Calculated properties

[PBEsol+DMFT] cubic hafnium cobalt boride Hf₂Co₆B (Fm3̄m, no. 225), -0.75% biaxial strain parallel to (001): highest long-lived on-site d-electron moment in the paramagnetic (PM) phase = 0.242 Bohr magnetons, maximum short-time (τ = 0) d-shell moment = 1.414 Bohr magnetons, quasiparticle mass enhancement factor m*/mb = 1.520
[PBEsol+DMFT] cubic niobium oxide NbO (Pm3̄m, no. 221), [111] axis strained uniaxially by -1.5%: highest long-lived on-site d-electron moment in the paramagnetic (PM) phase = 0.115 Bohr magnetons, maximum short-time (τ = 0) d-shell moment = 1.581 Bohr magnetons, quasiparticle mass enhancement factor m*/mb = 1.129
[PBEsol+DMFT] tetragonal Mg₂Sc₂Ti intermetallic (I4/mmm, no. 139): highest long-lived on-site d-electron moment in the paramagnetic (PM) phase = 0.257 Bohr magnetons, maximum short-time (τ = 0) d-shell moment = 1.709 Bohr magnetons, quasiparticle mass enhancement factor m*/mb = 1.105
[PBEsol+DMFT] LiNbO3-type ZnTiO₃ (R3c, no. 161): highest long-lived on-site d-electron moment in the paramagnetic (PM) phase = 0.017 Bohr magnetons, maximum short-time (τ = 0) d-shell moment = 1.169 Bohr magnetons
[PBEsol+DMFT] rhombohedral ZrCo₅Al₂ intermetallic (R3̄m, no. 166): highest long-lived on-site d-electron moment in the paramagnetic (PM) phase = 1.723 Bohr magnetons, maximum short-time (τ = 0) d-shell moment = 1.925 Bohr magnetons, quasiparticle mass enhancement factor m*/mb = 1.935
[PBEsol+DMFT] monoclinic calcium vanadium oxide Ca₂V₃O₈ (C2/m, no. 12), ε_biax = +1.5% in the (001) plane, all other strains zero: highest long-lived on-site d-electron moment in the paramagnetic (PM) phase = 0.998 Bohr magnetons, maximum short-time (τ = 0) d-shell moment = 1.564 Bohr magnetons
[PBEsol+DMFT] rhombohedral aluminum iron germanide Al₂Fe₃Ge (R3̄m, no. 166) (remark: not the ground state): highest long-lived on-site d-electron moment in the paramagnetic (PM) phase = 1.165 Bohr magnetons, maximum short-time (τ = 0) d-shell moment = 1.993 Bohr magnetons, quasiparticle mass enhancement factor m*/mb = 3.089
[PBEsol+DMFT] Fe6Co2MnNi (P4mm), P4mm order with 0% unlike pairs: highest long-lived on-site d-electron moment in the paramagnetic (PM) phase = 2.258 Bohr magnetons, maximum short-time (τ = 0) d-shell moment = 2.586 Bohr magnetons
[PBEsol+DMFT] hexagonal hafnium zirconium cobalt antimonide Hf₃Zr₃CoSb₂ (P6̄2m, no. 189): highest long-lived on-site d-electron moment in the paramagnetic (PM) phase = 0.106 Bohr magnetons, maximum short-time (τ = 0) d-shell moment = 1.446 Bohr magnetons, quasiparticle mass enhancement factor m*/mb = 1.050
[PBEsol+DMFT] orthorhombic Ru₃CuAl₄ intermetallic (Pmmm, no. 47): highest long-lived on-site d-electron moment in the paramagnetic (PM) phase = 0.050 Bohr magnetons, maximum short-time (τ = 0) d-shell moment = 1.361 Bohr magnetons, quasiparticle mass enhancement factor m*/mb = 1.096
[PBEsol+DMFT] Ti2CoPt2CuAl2 (P-4m2), +3% shear strain between [001] and [100] (remark: not the ground state): highest long-lived on-site d-electron moment in the paramagnetic (PM) phase = 1.302 Bohr magnetons, maximum short-time (τ = 0) d-shell moment = 1.685 Bohr magnetons
[PBEsol+DMFT] orthorhombic vanadium rhenium silicide V₃Re₄Si (Pmmm, no. 47): highest long-lived on-site d-electron moment in the paramagnetic (PM) phase = 0.094 Bohr magnetons, maximum short-time (τ = 0) d-shell moment = 1.734 Bohr magnetons, quasiparticle mass enhancement factor m*/mb = 1.056
[PBEsol+DMFT] Ba3FeSn2O9 (P-3m1), at 2.5 GPa: highest long-lived on-site d-electron moment in the paramagnetic (PM) phase = 3.904 Bohr magnetons, maximum short-time (τ = 0) d-shell moment = 4.046 Bohr magnetons
[PBEsol+DMFT] Fe2In (P-3m1), on the lattice of Fe2Al: highest long-lived on-site d-electron moment in the paramagnetic (PM) phase = 1.696 Bohr magnetons, maximum short-time (τ = 0) d-shell moment = 2.244 Bohr magnetons
[PBEsol+DMFT] tetragonal Fe₃Pt₂ intermetallic (I4/mmm, no. 139), using the Fe₃Co₂ cell parameters: highest long-lived on-site d-electron moment in the paramagnetic (PM) phase = 1.463 Bohr magnetons, maximum short-time (τ = 0) d-shell moment = 2.168 Bohr magnetons
[PBEsol+DMFT] triclinic gallium vanadium selenide GaVSe₄ (P1, no. 1): highest long-lived on-site d-electron moment in the paramagnetic (PM) phase = 0.801 Bohr magnetons, maximum short-time (τ = 0) d-shell moment = 2.013 Bohr magnetons, quasiparticle mass enhancement factor m*/mb = 1.423